DFT results

An In atom (bonded to 5 O; to 4 O without the defect; 3.98 Å from the defect) at an O vacancy (charge 0; the missing O was bonded to 1 In and 2 Zn; nearest metals Zn at 1.6 Å, In at 1.8 Å, Zn at 2.1 Å, Zn at 3.8 Å and In at 4.0 Å) in amorphous InGaZnO4 with a low mass density of 5.24 g cm⁻³ was studied in LAK on r²SCAN geometries (remark: such values missed their lab check, which had only other elements; a learned potential made the glass), where its ¹¹⁵In NQCC (C_Q) equals 185 MHz.
one I dopant at a first-layer Pt lattice site of the Pt(111) slab (off-site relaxation of I) was studied in r²SCAN+rVV10 on rescaled rev-vdW-DF2 geometries (remark: the same calculation in rev-vdW-DF2 missed its lab check on pure metals), where its I-for-Pt substitutional energy with μ(I) = E(HI, gas) − ½E(H2, gas) and μ(Pt) = E(solid Pt) per atom equals -1.04 eV and its segregation energy relative to the equivalent site 4.6 Å below the surface (negative if this site is favored) equals -3.42 eV.
Within r²SCAN on HSE06 geometries, C on Si's site next to interstitial Cr in diamond cubic Si (space group Fd-3m) (charge 0, spin 2, about Cs symmetry, nucleus: Si with 3 Si at 2.31 to 2.36 Å and 1 Cr at 2.39 Å, 2.39 Å from the atom with the most spin) is found to have a Voronoi spin population of the atom of -0.084 electrons.
Pca2₁ ZrO2 with 9.38% Ce on the cation sites (0 GPa, Zr29Ce3O64 quasirandom supercell, single configuration) was studied in DFT (LDA) (remark: not checked against measurements), where its bulk modulus (Voigt–Reuss–Hill average) equals 224 GPa and its VRH shear modulus equals 102 GPa.